Simulation summary

Formula & Symmetry & Case & Functional & Remark & Result \\
\hline
monoclinic HfO$_2$ & - & substitutional fluorine on the oxygen site neighboring substitutional fluorine on the oxygen site, charge -1, spin 1/2, on the O site with 3 Hf at a mean 2.08 Å and the O site with 3 Hf at a mean 2.08 Å, about C1 symmetry, nucleus: Hf with 6 O at 2.03 to 2.34 Å, 3.08 Å from the atom with the most spin & HSE06 & hardly checked against measurements for such a metal; the orbital term is left out, and may be large; the isotropic part lacks core polarization & isotropic hyperfine coupling constant of ¹⁷⁷Hf 6.27 MHz; ¹⁷⁷Hf anisotropic hyperfine parameter b (A∥ = a + 2b) 4.42 MHz \\
fcc Cu(100) under a thin melt-quenched SiO2 layer deposited with about 4 extra O atoms per nm² & - & layer areal density 42 atoms/nm², average of 2 samples, 102 Å² in-plane cell & r2SCAN & a learned potential made the layer & mean Cu-O bond length at the interface with the substrate, added-atom bonds only 2.02 angstrom; mean Cu-Si bond length at the interface with the substrate, added-atom bonds only 2.90 angstrom \\
C & Fd-3m & substitutional gallium atom & r²SCAN with HSE06 band edges & the host's gap may be too narrow; this method missed its lab check & (−/0) charge transition level above the VBM 1.31 eV; (−/0) charge transition level below the CBM 3.98 eV \\
4H-SiC & P6$_3$mc & substitutional ruthenium on the silicon site, 4H, Si h-site, charge state 0, defect density 1e20 cm-3, 300 K, BTE-RTA & PBEsol (partly with r²SCAN force constants) + T-matrix and Boltzmann transport & the same calculation in r2SCAN missed its lab check; from a small supercell, whose images affect the defect strongly & frequency at which the cumulative κ$_L$ reaches 50% of its total 2.6 THz; phonon mean free path Λ corresponding to a normalized cumulative thermal conductivity of 50% 790 nm \\
H-terminated Si(111) (one H per top Si atom) with 1.7 H per nm² additionally adsorbed & - & reaction H(g) → H(surface), 1.15 nm² surface cell & rev-vdW-DF2//r²SCAN+rVV10 & r2SCAN+rVV10 missed its lab check on metals; a rebuilt layer, which a real surface needn't reach & average reaction energy from zero to this coverage -2.14 eV \\
gas-phase reaction CH3CH2CH2CH3 → CH3CH2CH2 + CH3 & - & - & PBE0-D3(BJ) & not checked against measurements & ΔH$_{rxn}$ at 298 K 364.0 kJ mol⁻¹; ΔrS at 298 K, 1 bar 182 J/(mol K) \\
hexagonal La$_2$O$_3$ & P-3m1 & diffusion of lanthanum-site iron via lanthanum vacancies, path: the lowest for long-range travel within one plane, charge -3 & r2SCAN & a rival form or path lies close; the supercell may bias an open shell's anisotropy; not checked against measurements & E$_m$(ΔV/V$_0$ = -1.5%, hydrostatic strain) 1.558 eV; E$_m$ under [100] uniaxial stress at -1% strain (most favourable orientation) 1.466 eV; E$_m$ under [100] uniaxial stress at +1% strain (most favourable orientation) 1.485 eV \\
surface reaction CHNH_ads → HCN_ads + H_ads on CoSi(100), Co/Si termination & - & - & RPBE//rev-vdW-DF2 & - & activation barrier relative to the adsorbed reactant 1.70 eV \\
SiH$_3$ on N(CH$_3$)$_2$-precovered Mo(110) (2.7 N(CH$_3$)$_2$/nm²) & - & surface cell area 1.12 nm² & RPBE//rev-vdW-DF2 & the same calculation in rev-vdW-DF2 missed its lab check on clean surfaces & formation energy with SiH$_4$(g) and H$_2$(g) as reference states -1.58 eV; change in adsorption energy relative to the clean surface (positive = weaker binding) 0.02 eV \\
wurtzite AlN & P63mc & O migration by the vacancy mechanism, path: the lowest for long-range travel within one plane, on N's site, paired with a vacancy of N, charge +2 & HSE06 & the pair may not be bound; a rival form or path lies close; not checked against measurements & ΔV$_m$ (> 0 if the migration barrier rises under compression) 2.2 Å³; rate of change of the diffusion barrier with equibiaxial tensile strain in the (001) plane -56 meV/%; lowest (signed) strain coefficient of the migration energy among orientations, under uniaxial tension along [100] -77 meV/%; largest (most positive) strain coefficient of the migration energy among orientations, under uniaxial tension along [100] 76 meV/% \\
the aqueous cleavage of the Si-O bond of SiH(SiH3)2-OH (a cluster model of silicon) by H3PO4 & - & 3 further explicit waters, etchant at 1 mol/L, direct path with no adduct & ωB97M-V/SMD//B3LYP-D4 & this method missed its lab check & G(reactant complex) − G(separated reactants) at 25 °C 28.5 kJ mol⁻¹; Gibbs free energy of the transition state (Si–O formation, Si–O cleavage and 3 H transfers) relative to the separated reactants at 25 °C 58.1 kJ mol⁻¹; ΔG(separated reactants → product complex) at 25 °C 12.7 kJ mol⁻¹ \\
amorphous SiO$_2$ surface with an OH density of 4.1 nm⁻² & - & reaction O-[C3H9Si]* + HfCp2Cl2 → O-Hf(C5H5)2Cl* + [C3H9Si]Cl (HfCp2Cl2 = dichlorobis(cyclopentadienyl)hafnium) at a full inhibitor layer of (dimethylamino)trimethylsilane (bound by SiMe3(NMe2) + H* → SiC3H9* + C2H7N; 2.8 per nm²), less one molecule per cell,, 1.45 nm² supercell & optB88-vdW//r²SCAN+rVV10 & not checked against measurements; a higher saddle may lie on the way; one patch of a glass that a learned potential made; the slab has a lower form & saddle-point energy relative to the isolated reactants 2.05 eV; activation energy from the adsorbed state 3.16 eV \\
fluorinated β-Ga2O3(010), with 11.6 F per nm² & - & ligand transfer F* + HI → I* + HF, which hands I to a top Ga atom (originally bonded to 3 F and 2 O), 1.37 nm² cell & rev-vdW-DF2//r²SCAN+rVV10 & not checked against measurements; the surface is metastable, as it has a lower form & adsorption energy E$_{ads}$ prior to reaction, with negative values for exothermic adsorption -0.67 eV; reaction energy from the separated reactants to the adsorbed products, before desorption -1.20 eV; ΔE$_{rxn}$ (separated reactants → separated products, lowest-energy surface configuration found) -0.75 eV \\
the reaction TiCl4* + Si* → TiCl3* + SiCl* on Si/Ti-terminated C54-TiSi2(131) (axes a < b < c) & - & - & harmonic transition-state theory on r²SCAN+rVV10//rev-vdW-DF2 & the same calculation in rev-vdW-DF2 missed its lab check on barriers; the barrier may be too low, as DFT didn't follow the whole path & log10 of the forward rate constant in site⁻¹ s⁻¹ at 200 °C and unit coverages 1.8; log10 of the forward rate constant in site⁻¹ s⁻¹ at 300 °C and unit coverages 3.7; log10 of the forward rate constant in site⁻¹ s⁻¹ at 400 °C and unit coverages 5.1; log10(k$_{rev}$/s⁻¹) at 300 °C, per site at unit coverages 2.2 \\
clean Ir(111) & - & C atom (bonded to 3 H and Al, and to Ir of the surface) of intact adsorbed AlMe2(OiPr), 0.98 nm⁻² coverage & PBEsol ΔSCF on r²SCAN+rVV10 geometries & its lab check passed, but had no case like this; partly dissociated, with a bond stretched by over 18% & C 1s BE (vs. E$_F$, one-point calibration to experiment) 283.70 eV \\
amorphous InGaZnO4 (cooled at 3 K/ps) & - & O atom (bonded to 1 In and 3 Zn; 2.79 Å from the defect) at an O vacancy (charge +2; the missing O was bonded to 3 In; nearest metals In at 2.2 Å, In at 2.3 Å, In at 2.4 Å, Zn at 2.8 Å and Ga at 3.4 Å) & r2SCAN & such values missed their lab check; a learned potential made the glass; includes a lasting rearrangement of the glass; the sign means little, as η is near 1 & ¹⁷O quadrupole coupling constant (C_Q) 2.78 MHz; electric-field-gradient (EFG) asymmetry η 0.90 \\
gas-phase reaction HfF4(SMe2) → HfF4 + Me2S & - & - & a collision-limit estimate on CCSD(T)//PBE0-D3(BJ) & not checked against measurements & upper limit of log10 k∞ (k∞ in s⁻¹) at 200 °C 9.4; upper limit of log10 k∞ (k∞ in s⁻¹) at 300 °C 10.8; upper limit of log10 k∞ (k∞ in s⁻¹) at 400 °C 11.8 \\
rupture of the Ge–Si bond of Ge(SiH$_3$)(OH)$_2$-SiH$_3$ (a molecular model of SiGe) in water on attack by HO$_2$⁻ (whose O–O linkage stays intact) & - & with 3 extra explicit water molecules and 1 M etchant, via an associative route other than the lowest route identified & r²SCAN-D4/SMD//B3LYP-D4 & this method missed its lab check; rough, as a constrained structure stands in for a saddle; ωB97M-V's barriers for Ge and SiGe are far above those from measured etch rates & ΔG‡ at 25 °C (maximum rise in G from the reactants or any prior minimum) 79.1 kJ mol⁻¹ \\
clean Si(001) 2×1 & - & reaction SiH3CH3(g) → SiH2CH3* + H* (dissociative adsorption) at neighbouring atoms of two dimers in one row (bare Ge and bare Ge), 2.36 nm² surface cell & rev-vdW-DF2//r²SCAN+rVV10 & r2SCAN+rVV10 missed its lab check on barriers; a state with two lone dangling bonds may have a lower, spin-polarized form & activation barrier relative to the adsorbed state 0.61 eV; energy of the transition state above the separated reactants 0.17 eV; activation energy for the back reaction 1.32 eV; maximum uphill energy along the reaction pathway, from any state to any later one 0.61 eV \\
onefold-coordinated O atom bonded to a single Hf near the interface of amorphous HfO$_2$ on monolayer MoS$_2$ & - & a-HfO$_2$ side of interface 1, d = 2.0 Å & r²SCAN+rVV10 & one site in one model; shallow levels aren't counted & stable defect charge at E$_F$ = E$_V$ of 1L-MoS$_2$ 1 e; stable charge state with the Fermi level at the conduction band minimum of monolayer MoS$_2$ -1 e \\
amorphous indium zinc oxide with an atomic In:Zn ratio of 5:1 & - & O atom (neighbours In at 2.16 Å (which has 6 O), In at 2.17 Å (5 O), In at 2.30 Å (5 O), In at 2.34 Å (6 O); 3.08 Å from the defect) at an O vacancy (charge +1; the missing O was bonded to 1 In and 2 Zn; nearest metals Zn at 1.8 Å, In at 2.0 Å, Zn at 2.3 Å, In at 3.1 Å and In at 3.6 Å) & HSE06 on r²SCAN geometries & a learned potential made the glass; it may ionize in a larger cell; this form is never the stable one in HSE06 & l = 0 component of the spin population in the atom's PAW augmentation sphere 0.006 electrons; l = 1 projected spin population in the atom's PAW augmentation sphere 0.039 electrons \\
reaction Ru(cymene)* → Ru(cyclo[C(C(CH3)2)CHCHC(CH3)CHCH])* + H* on Ru(10-11) & - & cymene: p-cymene & rev-vdW-DF2 & - & C-H bond length in the transition state (breaking bond) 1.57 angstrom; magnitude of the imaginary frequency at the transition state in the rigid-slab approximation 949 cm-1; net Bader charge of the adsorbate at the transition state 0.07 e; ZPE correction to the forward barrier -0.16 eV \\
gas-phase dissociative electron attachment e⁻ + GaH3(OMe2) → GaH3⁻ + Me2O & - & - & CCSD(T)//ωB97X-D3(BJ) & not checked against measurements & thermochemical reaction threshold ΔE(0 K) 0.40 eV \\
the gas-phase dissociative electron attachment e⁻ + IrF3Cl → IrF2Cl + F⁻ & - & - & ωB97M-V//ωB97X-D3(BJ) & not checked against measurements & thermochemical reaction threshold ΔE(0 K) 0.03 eV \\
reaction of the HF$_2$⁻ anion with SiH$_3$–SnH$_3$ (model compound for SiGeSn) that cleaves the Si–Sn linkage in water & - & 3 additional explicit water molecules, 1 M etchant, associative mechanism & ωB97M-V/C-PCM//B3LYP-D4 & this method missed its lab check; no saddle was found, so a constrained structure stands in for it & free energy of the second transition state (Si–Sn bond breaking) relative to the isolated reactants at 25 °C 42.1 kJ mol⁻¹ \\
gaseous NCO⁻ & - & singlet, anion of: the neutral radical of the isocyanato ligand & ωB97X-D3(BJ) & - & harmonic vibrational frequency of mode 1 of 4 (ascending order) 656 cm-1; harmonic vibrational frequency of mode 2 of 4 (ascending order) 656 cm-1; harmonic vibrational frequency of mode 3 of 4 (ascending order) 1272 cm-1; harmonic vibrational frequency of mode 4 of 4 (ascending order) 2229 cm-1 \\
an N vacancy near the interface of pseudomorphic Al0.5Ga0.5N on GaN(0001) & - & 1.0 Å into the Al0.5Ga0.5N from interface 1, the Ga face, (0001), of GaN against Al0.5Ga0.5N, at a site bonded to 1 Al + 3 Ga & HSE06 & one site in one model & net magnetic moment (spin only) in charge state +1 0.00 μB; d$_{min}$(Ga–Ga) across the vacancy, q = +1 3.16 angstrom \\
perovskite-structured SrHfO$_3$ & - & P21/c film in (111) orientation, strained -2% along both in-plane directions, a ≤ b ≤ c in the pseudocubic basis & PBEsol & the same calculation in r2SCAN+rVV10 missed its lab check; r2SCAN+rVV10 missed a lab check of how strain shifts anatase's soft mode & soft phonon frequency for polarization along a 128 cm-1; soft-mode frequency along the b axis 192 cm-1; soft-mode wavenumber along c 192 cm-1; fractional soft-mode contribution to ε$_{ion}$ along a 0.15; ratio of the soft-mode dielectric strength to the ionic permittivity along b 0.20; proportion of the ionic dielectric response along c arising from the soft phonon 0.20 \\
gaseous AlHBr2 & - & name: dibromohydridoaluminium & ωB97X-D3(BJ) & - & distance between the aluminum and hydrogen atoms 1.561 angstrom; Al–Br distance (center to ligand) 2.232 angstrom; bromine–aluminum–bromine angle 118 deg; angle Br-Al-H 121 deg \\
m-ZrO$_2$ & - & hydrogen interstitial neighboring a hydrogen interstitial, charge 0, C1 symmetry, atom: the other of the defect's two H, with 1 H and 2 Zr as neighbours & r2SCAN & - & largest principal self-force constant with all other atoms frozen 34.5 eV/Å²; on-site IFC (intermediate axis, other atoms fixed) 5.34 eV/Å²; smallest eigenvalue of the on-site force-constant matrix with all other atoms held fixed 1.41 eV/Å²; ΔZPE (H − D, harmonic approximation) 76 meV \\
ZnMe2 adsorbed on bare RuAl(110) & - & undissociated, 1.00 molecules/nm² & rev-vdW-DF2 & at best metastable, as a reacted form is lower in r2SCAN+rVV10 & closest bonding distance of adsorbate Zn to surface Ru 2.53 angstrom \\
sulfur–xenon neutral-atom pair in isolation & - & ΔE = E$_{pair}$ − ΣE_atom, lowest electronic state identified & scalar-relativistic MP2 & not checked against measurements & V(r = 1.5 Å) 23.02 eV; V(r = 1.6 Å) 14.88 eV; V(r = 1.8 Å) 5.950 eV; V(r = 2 Å) 2.282 eV; V(r = 2.2 Å) 0.982 eV; V(r = 2.4 Å) 0.709 eV \\